At the r2SCAN+rVV10 level, the short-circuited Ru(0001)/Pca2_1-HfO2(111)/Ru(0001) heterostructure (6 cation planes thick, hcp Ru strained to fit the film, abrupt single-domain model, polarization counted from cubic fluorite, with 1/2 F added for each outermost cation at its top interface, polarized toward the top interface, at the interface that the polarization points toward) (remark: not checked against measurements) shows a maximum vertical offset Δz of the film's O from its outermost cations (positive toward the electrode) of 0.96 angstrom.